DFT results

monoclinic GaAl2P3 in Cc, Al vacancy (VAl), Wyckoff position 4a at (0.5, 0.08, 0.5), chemical potentials most favourable to the defect by r2SCAN with HSE06 band edges (remark: further charges may be stable) → formation energy ΔE_f with the Fermi level at the center of the bandgap 3.58 eV
scheelite-type YVO4 in I41/a, Mn on Y's site, in the growth that favours it most by r2SCAN with HSE06 band edges → formation energy ΔE_f with the Fermi level at the center of the bandgap 1.25 eV